Computed values

r²SCAN+rVV10 predicts that the reaction Si-O + CH3OH → Si-OCH3 + H-O of one molecule with one Si-O bond in organosilica glass (SiCOH) with equimolar CH3 and Si (model composition Si22C22O33H66) (product of attack on Si bonded to 3 O and 1 C at one representative 1.63 Å bond, displacing O bonded to 2 Si at 130° to that bond) (remark: the glass is a bond-switching model) has a Si–O distance (attacked atom to leaving atom) of 3.12 Å, a distance from the molecule-derived O to the attacked Si site of 1.65 Å, an O(molecule)–H(transferred) distance of 1.74 Å and a r(leaving O···transferred H) of 0.98 Å.
r²SCAN+rVV10 gives the reaction Si-O + H2S → Si-SH + H-O of one molecule with one Si-O bond in CH2-bridged OSG (SiCOH) with CH2 at 25% of the bridging sites (modeled as Si32C16O48H32) (product of attack on a representative 1.62 Å Si–O bond, attacked Si initially coordinated by 4 O, leaving O by 2 Si at 136° to that bond) (remark: the glass is a bond-switching model) a Si–O distance (attacked atom to leaving atom) of 2.13 Å, a distance from the molecule-derived S to the attacked Si site of 2.16 Å, a S(molecule)–H(transferred) distance of 3.46 Å and a r(leaving O···transferred H) of 0.98 Å.
r²SCAN+rVV10 gives the reaction Si-O + CH3OH → Si-OCH3 + H-O of one molecule with one Si-O bond in porous OSG low-k dielectric (SiCOH) with Si:CH3 = 3:2 (represented by Si27C18O45H54) (transition state for attack on a representative 1.61 Å Si–O bond, attacked Si coordinated by 4 O, leaving O by 2 Si at 143° to that bond) (remark: the glass is a bond-switching model; the highest of 2 saddles) a Si–O distance (attacked atom to leaving atom) of 2.05 Å, a distance from the molecule-derived O to the attacked Si site of 1.70 Å, an O(molecule)–H(transferred) distance of 2.28 Å and a r(leaving O···transferred H) of 0.97 Å.
r²SCAN+rVV10 gives the reaction Si-O + H2S → Si-SH + H-O of one molecule with one Si-O bond in SiO2 (amorphous, Si:OH = 6:1, model formula Si36O75H6) (at one 1.61 Å Si–O bond picked for a low product, with the attacked Si bonded to 4 O, and the leaving O to 2 Si at 141° to the bond, with the molecule next to it before reaction) (remark: the glass is a bond-switching model) a Si–O distance (attacked atom to leaving atom) of 1.61 Å, a distance from the molecule-derived S to the attacked Si site of 3.45 Å, a S(molecule)–H(transferred) distance of 1.34 Å and a r(leaving O···transferred H) of 4.35 Å.
r²SCAN+rVV10 predicts that the reaction Si-O + NH3 → Si-NH2 + H-O of one molecule with one Si-O bond in BSG dielectric containing four boron atoms per 15 silicon atoms (represented by Si30B8O72) (at one 1.62 Å bond picked for a low transition state, with the attacked Si bonded to 4 O, and the leaving O to 1 B and 1 Si at an angle of 126° to the bond, at the transition state) (remark: the glass is a bond-switching model; the highest of 2 saddles; a higher saddle may lie on the way) has a Si–O distance (attacked atom to leaving atom) of 3.36 Å, a distance from the molecule-derived N to the attacked Si site of 1.71 Å, a N(molecule)–H(transferred) distance of 1.53 Å and a r(leaving O···transferred H) of 1.04 Å.
r²SCAN+rVV10 gives the reaction Si-O + NH3 → Si-NH2 + H-O of one molecule with one Si-O bond in Zn2SiO4 with an amorphous structure (at one 1.63 Å bond picked for a low transition state, with the attacked Si bonded to 4 O, and the leaving O to 1 Si and 2 Zn at angles of 112° and 141° to the bond, with the molecule beside it, before it reacts) (remark: a learned potential made the glass; other bonds change too) a Si–O distance (attacked atom to leaving atom) of 1.62 Å, a distance from the molecule-derived N to the attacked Si site of 3.09 Å, a N(molecule)–H(transferred) distance of 1.02 Å and a r(leaving O···transferred H) of 2.69 Å.
r²SCAN+rVV10 gives the reaction Si-O + HBr → Si-Br + H-O of one molecule with one Si-O bond in amorphous Si4O5N2 (at one 1.61 Å bond picked as typical, with the attacked Si bonded to 3 O and 1 N, and the leaving O to 2 Si at an angle of 149° to the bond, with the molecule beside it, before it reacts) (remark: a learned potential made the glass) a Si–O distance (attacked atom to leaving atom) of 1.61 Å, a distance from the molecule-derived Br to the attacked Si site of 3.19 Å, a Br(molecule)–H(transferred) distance of 1.42 Å and a r(leaving O···transferred H) of 2.28 Å.
r²SCAN+rVV10 gives the reaction Si-O + H2 → Si-H + H-O of one molecule with one Si-O bond in SiO2 (amorphous, ordinary density, from bond switching) (at one 1.64 Å Si–O bond picked for a low product, with the attacked Si bonded to 4 O, and the leaving O to 2 Si at 143° to the bond, with the molecule next to it before reaction) (remark: the glass is a bond-switching model) a Si–O distance (attacked atom to leaving atom) of 1.64 Å, an interatomic distance from the attacked Si center to the attacking H of the reacting molecule of 4.10 Å, a distance of the transferred hydrogen from the incoming molecule's attacking hydrogen of 0.75 Å and a r(leaving O···transferred H) of 5.42 Å.